Simulation summary

1. SrAu2SnSe4 (space group I222): r²SCAN average electron effective mass 0.41 m0
2. rhombohedral cadmium dibromide (space group R-3m), two-dimensional (2D) nanosheet, 4-layer: HSE12s average electron effective mass 0.30 m0
3. Ba3SrSn2O8 (space group Cm): r²SCAN average electron effective mass 0.39 m0
4. SrLaCuTe3 (space group P21/m): r²SCAN average electron effective mass 0.47 m0
5. cubic Al8Ru3FeTi4 (space group P-43m): vdW-DF2 (remark: doubtful: the gap is so narrow that the bands may be inverted) average electron effective mass 0.42 m0
6. triclinic GaAl3PAs2Sb (space group P1): HSE06 average electron effective mass 0.22 m0
7. orthorhombic AlGaS3 (space group Cmc21): r²SCAN average electron effective mass 0.47 m0
8. TiSi2C3 (space group Imm2): GLLB-SC average electron effective mass 0.39 m0
9. triclinic AuN2Se (space group P-1): r²SCAN+D3(BJ) (remark: doubtful) average electron effective mass 0.87 m0
10. orthorhombic AlZn2AgSe4 (space group Fmm2): optPBE-vdW average electron effective mass 0.10 m0
11. monoclinic Bi2Sb2STe5 (space group P2/m), two-dimensional (2D) nanosheet, 1-layer: HSE06+D3 average electron effective mass 0.11 m0
12. monoclinic AlInScN3 (space group C2/c): LDA average electron effective mass 0.61 m0